Simulation summary

According to r2SCAN with spin-orbit coupling, Te₂O₅ (P2₁) has an overall single-axis fraction of the CBM spin texture (r2SCAN) of 58 % and a valley splitting at the valence band maximum (r2SCAN) of 0.000 meV.
At the r2SCAN with spin-orbit coupling level, Sr₇GeTa₃₂O₈₈ (P312) shows an overall single-axis fraction of the CBM spin texture (r2SCAN) of 62 % and a valley splitting at the valence band maximum (r2SCAN) of 0.000 meV.